Calculated properties

amorphous InGaZnO4, In atom (bonded to 4 O and 1 H; to 5 O without the defect; 1.87 Å from the defect) at an O vacancy holding one H (charge +1; as H on metal; the missing O was bonded to 2 In and 2 Zn; nearest metals Zn at 1.9 Å, In at 2.0 Å, In at 2.4 Å, Zn at 2.5 Å and Zn at 3.8 Å) by HSE06 on r2SCAN geometries (remark: such values missed their lab check, which had only other elements; a learned potential made the glass) => quadrupole coupling C_Q of ¹¹⁵In 301 MHz